Simulation summary

Formula  Symmetry  Theory  Result
Tl3VO4  Imm2  r²SCAN  elastic constant (C44) 9.4 GPa; elastic constant (C55) 9.7 GPa; elastic constant (C66) 10.2 GPa
magnesium sulphide (MgS)  R3m, #160  r²SCAN  elastic constant (C11) 90.8 GPa; elastic constant (C12) 49.8 GPa; elastic constant (C13) 41.8 GPa; elastic constant (C33) 91.2 GPa; elastic constant (C44) 19.5 GPa; elastic constant (C14) 2.1 GPa
ordered InAs0.25P0.75  Amm2, #38  r2SCAN+rVV10 and r2SCAN  elastic constant (C44) 43.6 GPa; elastic constant (C55) 43.5 GPa; elastic constant (C66) 20.8 GPa
Mg7Al22O40  Cm, #8  r²SCAN  elastic constant (C44) 99.9 GPa; elastic constant (C55) 94.0 GPa; elastic constant (C66) 127 GPa; elastic constant (C15) 36.0 GPa; elastic constant (C25) -38.4 GPa; elastic constant (C35) -6.6 GPa
CaAsP  C2, #5  r²SCAN  elastic constant (C11) 128 GPa; elastic constant (C12) 32.5 GPa; elastic constant (C13) 25.4 GPa; elastic constant (C22) 86.3 GPa; elastic constant (C23) 18.6 GPa; elastic constant (C33) 68.0 GPa
strontium zinc oxysulfide (SrZnOS)  Cmc21, #36  r²SCAN  elastic constant (C11) 122 GPa; elastic constant (C12) 53.6 GPa; elastic constant (C13) 25.9 GPa; elastic constant (C22) 94.8 GPa; elastic constant (C23) 37.6 GPa; elastic constant (C33) 148 GPa
calcium zinc arsenate hydroxide (CaZn(AsO4)(OH))  P212121, #19  r²SCAN  elastic constant (C11) 177 GPa; elastic constant (C12) 56.7 GPa; elastic constant (C13) 66.2 GPa; elastic constant (C22) 141 GPa; elastic constant (C23) 60.0 GPa; elastic constant (C33) 191 GPa
Ca2LaTaO6  Pc, #7  r²SCAN  elastic constant (C11) 234 GPa; elastic constant (C12) 112 GPa; elastic constant (C13) 90.8 GPa; elastic constant (C22) 237 GPa; elastic constant (C23) 86.6 GPa; elastic constant (C33) 217 GPa